DFT results

gold(111) [Fm-3m] on top of potassium hexafluorosilicate (111) [Fm-3m] by r²SCAN+rVV10 (remark: this method failed a lab check: work of separation) -> work of separation W_sep 0.323 J/m2
lithium(111) [Im-3m] on top of AlTi₄N₃(0001) [P6₃/mmc] by r²SCAN+rVV10 -> work of separation W_sep 2.23 J/m2, minimum interfacial distance 2.85 Å, contact potential Vc -2.00 eV
dititanium nitride (210) [P4₂/mnm] on top of MgAs₄(100) [P4₁2₁2] by r²SCAN+rVV10 -> minimum interfacial distance 2.44 Å, interface dipole Δ -0.0973 eV
Cd₀.₄₃₇₅Zn₀.₅₆₂₅Se/Mg₀.₈₇₅Zn₀.₁₂₅Se heterostructure, strained to InP (110) by HSE06+SOC -> band offset CBM(Zn₀.₁₂₅Mg₀.₈₇₅Se) − CBM(Zn₀.₅₆₂₅Cd₀.₄₃₇₅Se) 0.795 eV, band offset VBM(Zn₀.₅₆₂₅Cd₀.₄₃₇₅Se) − VBM(Zn₀.₁₂₅Mg₀.₈₇₅Se) 0.744 eV, calculated band gap of Cd0.4375Zn0.5625Se 1.76 eV, calculated band gap of Mg0.875Zn0.125Se 3.30 eV
tin(100) [I4₁/amd] on top of Ti₂AlC(0001) [P6₃/mmc], lattice match 2 by r²SCAN+rVV10 -> work of separation W_sep 3.42 J/m2, minimum interfacial distance 2.80 Å, contact potential Vc -0.634 eV
strontium hydride (100) [Pnma] on top of cesium sulfide (100) [Pnma] by r²SCAN+rVV10 -> work of separation W_sep 0.161 J/m2, minimum interfacial distance 3.21 Å, interface dipole Δ 0.380 eV
dinickel silicide (100) [Pnma] on top of antimony trisulfide (101) [Pnma] by r²SCAN+rVV10 (remark: this method failed a lab check: work of separation) -> work of separation W_sep 1.78 J/m2
titanium aluminide (110) [P4/mmm]/SrBiO₃(010) [P2₁/c] contact by r²SCAN+rVV10 with HSE06 band edges (remark: this method failed a lab check: a barrier's change between two metals on one substrate) -> Schottky barrier Φn 0.0312 eV, Schottky barrier Φp 1.06 eV
copper dialuminide (110) [I4/mcm] on top of InGaAs₂(100) [P-4m2] [zincblende (110)] by r²SCAN+rVV10 -> minimum interfacial distance 2.42 Å, interface dipole Δ -0.293 eV
potassium oxide (111) [Fm-3m] on top of gallium arsenide (110) [F-43m] by r²SCAN+rVV10 with HSE06 band edges -> band offset VBM(K₂O) − VBM(GaAs) 0.469 eV, band offset CBM(K₂O) − CBM(GaAs) 2.38 eV
ScPt₃(100) [Pm-3m]/potassium lanthanum sulfide (10-14) [R-3m] contact by r²SCAN+rVV10 with HSE06 band edges (remark: this method failed a lab check: a barrier's change between two metals on one substrate) -> Schottky barrier Φn 1.27 eV, Schottky barrier Φp 2.18 eV
Ga₀.₆₂₅Al₀.₃₇₅N/Ga₀.₃₇₅Al₀.₆₂₅N heterostructure, strained to GaN (0001) by HSE06+SOC (remark: this method failed a lab check: barrier for holes) -> band offset VBM(Al₀.₃₇₅Ga₀.₆₂₅N) − VBM(Al₀.₆₂₅Ga₀.₃₇₅N) 0.120 eV